DFT results

crystal & space group & case & theory & remark & result \\
\hline
amorphous In-Ga-Zn-O (In:Ga:Zn = 1:1:2) & - & O atom (bonded to 1 In and 3 Zn; 3.44 Å from the defect) at an O vacancy (charge +2; the missing O was bonded to 1 In, 1 Ga and 2 Zn; nearest metals Zn at 2.4 Å, Zn at 2.4 Å, Ga at 2.6 Å, Zn at 3.3 Å and Ga at 3.4 Å) & r2SCAN & not checked against measurements; a learned potential made the glass; includes a lasting rearrangement of the glass; without the cell's charged background, about 0.2 eV higher per unit of positive charge; with the core hole its sign may differ & O 1s XPS binding energy shift (initial-state approximation) referenced to the mean of all O sites in the defect-free film -0.02 eV; defect-induced initial-state shift in the O 1s binding energy of the same atom -0.17 eV \\
amorphous HfO2 with 6.7 OH per nm² & - & reaction O-H* + HfCp(NMe2)3 → O-Hf(NMe2)3* + CpH (HfCp(NMe2)3 = (cyclopentadienyl)tris(dimethylamido)hafnium), 1.19 nm² cell & optB88-vdW//r²SCAN+rVV10 & r2SCAN+rVV10 missed its lab check on barriers; a higher saddle may lie on the way; crowded by its periodic images; includes a rearrangement of the surface; one patch of a glass that a learned potential made; other bonds change too & activation energy from the adsorbed state 0.99 eV \\
bare Mo(110) & - & surface Mo atom (bonded to 10 Mo, and to F of the adsorbate; level with the adsorbate-free surface's top heavy atom; one of 6 alike) beside reacted NF3 (split into N (on Mo) and 3 × F (on Mo)), coverage 0.89 per nm² & r²SCAN on r²SCAN+rVV10 geometries & other products may be lower & Bader effective charge of molybdenum in the ground state 0.20 e; Bader charge on Mo in the core-hole state, including the charge of the hole -0.22 e; initial-state Mo 3d5/2 CLS range over like atoms (max − min) 0.09 eV \\
N-doped amorphous In-Ga-O (one N_O, In:Ga = 1:1) & - & at an O site originally bonded to Ga at 1.82 Å, In at 2.03 Å, Ga at 2.11 Å & r2SCAN & a learned potential made the glass; not checked against measurements, and a related check on crystals missed; a single hole may be bound too weakly; one site in one model; includes a lasting rearrangement of the glass & effective electron–electron correlation energy U -0.21 eV \\
amorphous InGaZnO4 & - & Ga atom (bonded to 4 O and 1 H; to 5 O without the defect; 1.82 Å from the defect) at an O vacancy holding two H (charge 0; as two H on metals; the missing O was bonded to 1 In and 2 Ga; nearest metals Ga at 2.0 Å, Ga at 2.0 Å, In at 2.4 Å, Zn at 2.9 Å and Zn at 3.0 Å) & r2SCAN & such values missed their lab check; a learned potential made the glass & C_Q(⁷¹Ga) 15.8 MHz; asymmetry parameter of the nuclear quadrupole interaction 0.31 \\
pristine Ru(0001) & - & surface Ru atom (bonded to H and 9 Ru, and to C of the adsorbate; 0.1 Å above the adsorbate-free surface's top heavy atom; one of 3 alike) beside reacted Mo(C6H6)2 (split into C12H10Mo (on Ru) and 2 × H (on Ru)), adsorption density 0.99 nm⁻² & RPBE ΔSCF on r²SCAN+rVV10 geometries & its lab check passed, but had no case like this; other products may be lower & ruthenium 3d5/2 electron binding energy below the Fermi level after calibration against a single experimental peak 279.83 eV; binding energy offset of the ruthenium 3d5/2 photoemission peak from the substrate's own peak -0.16 eV \\
otherwise H-covered Si(001)-2×1 & - & reaction Ge2H6(g) → GeH3* + GeH3* (dissociative adsorption; GeH3 goes to the Ga atom and GeH3 to the Si atom) at the two atoms of one dimer (bare Si and bare Ga), 2.36 nm² cell & r²SCAN+rVV10 & not checked against measurements & adsorption energy before reaction (negative if bound) -0.55 eV; product energy referenced to the separated reactants -1.08 eV \\
fcc Rh Σ3(112)[1-10] symmetrical tilt grain boundary with Ru solute & - & Γ = 1/0.71 atoms/nm² & RPBE & only its sign in r2SCAN was checked against measurements & change in ideal work of separation per segregant atom, Rice-Wang thermodynamic model, segregant at its most favourable site on either fracture surface (negative if embrittling) -0.03 eV \\
gas-phase reaction Ir(EtCp)(C2H4)2 → Ir(C2H4)2 + EtCp & - & - & r²SCAN-D4//PBE0-D3(BJ) & not checked against measurements & enthalpy of bond dissociation at 298 K 331.7 kJ mol⁻¹ \\
tetragonal YB4 & P4/mbm & structure optimized with r2SCAN & r²SCAN with spin–orbit coupling + Boltzmann transport with a constant relaxation time & the same calculation in r2SCAN missed its lab check on Hall coefficients for a constant mean free path; so anisotropic that a polycrystal's value can lie far from the mean & ordinary Hall effect (OHE) coefficient in a weak a-axis magnetic field at 295 K (negative for electrons) -3.47 ×10⁻¹⁰ m³/C; ordinary weak-field Hall coefficient at 295 K with the field along the c axis (negative for electron-like carriers) -21.3 ×10⁻¹⁰ m³/C; direction-averaged initial slope dρ_H/dB of the ordinary Hall resistivity at 295 K (negative if electron-like) -9.41 ×10⁻¹⁰ m³/C \\
amorphous Al2O3 surface bearing 7.2 OH groups per nm² & - & Mo(CO)6 adsorbed on a full inhibitor layer of bis(dimethylamino)dimethylsilane (bound by SiMe2(NMe2)2 + H* → SiC4H12N* + C2H7N; 1.8 per nm²), 1.11 nm² surface unit cell & rev-vdW-DF2//r²SCAN+rVV10 & not checked against measurements; one patch of a glass that a learned potential made; the slab has a lower form & molecular adsorption energy (negative if bound) -0.43 eV \\
cubic Y2O3 & Ia-3 & hafnium on the yttrium site (HfY), Wyckoff position 24d, 6-fold coordinated by O, mean distance 2.28 Å, chemical potentials at the lowest formation energy: Δμ(Hf) = -0.04 eV, Δμ(Y) = -0.99 eV (referenced to the elements) & r²SCAN with HSE06 band edges & a lower state may be missing; not checked against measurements & ΔEf(q = +1) with the Fermi energy at the VBM -4.34 eV; E_form (EF at midgap) -1.51 eV \\